First-principles data

We ran Boltzmann equation in PET-MAD, on a structure that the potential relaxed and DFT didn't on Mg2S3Zn (space group Cmc2_1) (temperature: 300) and found that its relative coherence contribution to the lattice thermal conductivity at room temperature (BTE, machine-learned potential) is 1.19 %, its four-phonon scattering fraction for heat-carrying phonons at room temperature (BTE, MLIP) is 8.9 %, its phonon mean-free-path at a normalised accumulated thermal conductivity of 0.5 at room temperature (Peierls–Boltzmann equation, ML interatomic potential) is 117.2 nm, its κph(300 K) along a from Boltzmann transport with a machine-learned force field is 14.48 W/m-K, its MLIP-BTE κl ∥ b at room temperature is 14.97 W/m-K and its lattice thermal conductivity along the c axis at room temperature (BTE, MLIP) is 16.88 W/m-K.
When CsNaAg2Te2 (space group P-3m1) is calculated with DD-r²SCANH with spin-orbit coupling, the calculated E_gap is 1.65 eV.
We ran r²SCAN+rVV10 on the InNaTe4Zn2 (101) surface (space group I-42m) and found that its IP is 5.16 eV.
We ran rev-vdW-DF2 on BaCu (space group P6_3/mmc) and found that its V/N is 34.5 A^3/atom.